Calculated properties

- LaMg4Si2 [P42/mnm]: DFT (r2SCAN) heat of formation -0.33 eV atom⁻¹